Calculated properties

Crystal; Symmetry; observed; Functional; Result
Ba2CrTiO6; I4/mmm, #139; -; r²SCAN+U; calculated minimum direct band gap 0.06 eV
Cs2CrCl4; Cmce; -; HSE06 hybrid DFT; calculated minimum direct band gap 3.22 eV
TlLuSe2; R-3m; -; HSE06 hybrid DFT; "calculated minimum direct band gap 2.51 eV; calculated Eg (with SOC) 1.28 eV; calculated minimum direct band gap with spin-orbit coupling 2.35 eV"
zinc(II) selenide (ZnSe); R3m, #160; ZnSe (zincblende, F-43m): band gap = 2.7 eV (298 K); r2SCAN meta-GGA; calculated minimum direct band gap 1.89 eV